First-principles data

SnZr₄Se₅Te₅ in P3m1, #156, neutral antisite Sn on the Te sublattice (site 4 of 5), 45-atom supercell, elemental reference states; SevenNet-0 (machine-learned potential) (remark: doubtful: it includes the strain energy of another functional's geometry); E_f: 1.59 eV